| crystal | case | functional | remark | ¹⁷O quadrupolar coupling constant C_Q [MHz] | EFG asymmetry parameter η |
|---|---|---|---|---|---|
| low-density amorphous InGaZnO₄ (5.24 g/cm³) | O atom (bonded to 1 In and 2 Ga; 3.39 Å from the defect) at an O vacancy (charge +2; the missing O was bonded to 2 Ga and 1 Zn; nearest metals Zn at 2.3 Å, Ga at 2.5 Å, Ga at 2.7 Å, In at 3.3 Å and Ga at 3.8 Å) | r2SCAN | such values missed their lab check; a learned potential made the glass; includes a lasting rearrangement of the glass | 3.71 | 0.79 |
| amorphous In-Ga-Zn-O (In:Ga:Zn = 1:3:2) | O atom (bonded to 2 Ga and 1 Zn at 1.83 to 1.98 Å), pristine structure from quench run 5 | r2SCAN | such values missed their lab check; a learned potential made the glass | 5.16 | 0.63 |